We ran hybrid DFT (HSE06) on Co₄Si (I4/m, #87) and found that its magnetic moment is 1.39 μ_B/atom. When Au₈Cr (I4/mmm, #139) is calculated with HSEsol, the magnetic moment is 0.50 μ_B/atom. When Cu₄AuEr (F-43m, #216) (+2.4% (001) biaxial strain, out-of-plane dimension fixed) is calculated with DFT (PBEsol), the magnetic moment is 0.41 μ_B/atom. We ran hybrid DFT (HSE06) on Fe₈SbAs₂P (Imm2, #44) (remark: doubtful: the cell isn't fully relaxed) and found that its magnetic moment is 2.16 μ_B/atom. When MnScAsO (P4/nmm, #129) is calculated with PBEsol+SOC, the magnetic moment is 0.44 μ_B/atom. When FeCo2Ga (Fm-3m) (+2.4% biaxial strain in the (001) plane) is calculated with DFT (r2SCAN), the magnetic moment is 1.31 μ_B/atom. Measurements on unstrained FeCo2Ga (Fm-3m) find a saturation moment per atom of 1.29 μB (at 4.2 or 5 K). When FeRh2In (P4/mmm) (at 9 GPa) is calculated with DFT (PBEsol), the magnetic moment is 1.04 μ_B/atom. We ran MS0 on RhNiF₆ (R-3, #148) (+2.4% equibiaxial strain in (0001)) and found that its magnetic moment is 0.38 μ_B/atom. When FeCo₂ (C2/c, #15) is calculated with PBEsol+SOC, the magnetic moment is 1.85 μ_B/atom. We ran DFT (PBEsol) on Cu₄PtRuMg₂ (I4/mmm, #139) and found that its magnetic moment is 0.04 μ_B/atom. We ran DFT (r2SCAN) on MgMn2Hg2Te5 (Imm2) (remark: not the ground state) and found that its magnetic moment is 1.00 μ_B/atom. When MgNiO2 (Pmmm) (-4.5% uniaxial strain along [001]) is calculated with hybrid DFT (HSE06), the magnetic moment is 0.00 μ_B/atom. When NiCo₂FeN (P4/mmm, #123) is calculated with hybrid DFT (HSE06), the magnetic moment is 1.44 μ_B/atom. We ran hybrid DFT (HSE06) on CoSr₂BaSi₂O₈ (P-3m1, #164) and found that its magnetic moment is 0.21 μ_B/atom. When SbFeO₃ (Pm, #6) is calculated with hybrid DFT (HSE06) (remark: not the ground state), the magnetic moment is 1.00 μ_B/atom. We ran DFT (r2SCAN) on SnGaMn (I4mm, #107) and found that its magnetic moment is 0.00 μ_B/atom. When Cu₃SrO₄ (Cmmm, #65) is calculated with PBEsol+SOC, the magnetic moment is 0.05 μ_B/atom. We ran HISS on inverse Heusler SnRuMn₂ (F-43m, #216) (-0.5% equibiaxial strain in (111)) and found that its magnetic moment is 2.08 μ_B/atom. We ran hybrid DFT (HSE06) on Mn₇Pd (Fm-3m, #225) (-2% equibiaxial strain in (001)) (remark: doubtful: the cells may be in different spin or electronic states, so their differences needn't come from the stated change) and found that its magnetic moment is 1.19 μ_B/atom. We ran DFT (PBEsol) on CrInO₂ (R-3m, #166) (+0.5% equibiaxial strain in (11-20)) and found that its magnetic moment is 0.71 μ_B/atom. When Ti₂K₂F₄BrCl₃ (I4mm, #107) is calculated with DFT (r2SCAN), the magnetic moment is 0.17 μ_B/atom. We ran DFT (PBEsol) on IrVO₄ (Cmmm, #65) and found that its magnetic moment is 0.10 μ_B/atom. When Ni₄PdCo (Cmmm, #65) (+0.75% equibiaxial strain in (001)) is calculated with DFT (r2SCAN), the magnetic moment is 0.89 μ_B/atom. We ran hybrid DFT (HSE06) on Sc2Mn2Ni3Rh (Fmmm) (remark: doubtful: the cell isn't fully relaxed) and found that its magnetic moment is 1.24 μ_B/atom.